{"compound": "Am2CrGa6", "space_group": "Fm-3m", "method": "r²SCAN", "real part of the dielectric function at 633 nm": 1.5, "optical dielectric constant (imaginary part, 633 nm)": 24}